Simulation summary

CaNiSiGe$_{2}$(100) [I4mm] (6.3 Å slab) was studied in r²SCAN (remark: doubtful), where its near-Fermi-level density of states (DOS, window half-width ≈ 0.2 eV) equals 0.451 states/eV per atom.
Within r²SCAN, a neutral Hf vacancy in Hf6O [R-3] (28-atom cell) is found to have an average nearest-neighbor outward relaxation at the defect site of 0.102 Å and a largest atomic shift in the host crystal of 0.102 Å.
Within SCAN, ordered CoSe$_{1.25}$S$_{0.75}$ [R3] is found to have a near-Fermi-level density of states (DOS, window half-width ≈ 0.4 eV) of 0.752 states/eV per atom.
α-PbO$_{2}$ was studied in HISS, where its computed largest eigenvalue gap in the neighborhood of the Fermi level equals 1.347 eV and its computed energy gap between occupied and unoccupied states equals 1.347 eV. Experimentally, PbO2 (β, P42/mnm) has an optical gap of 1.7 eV.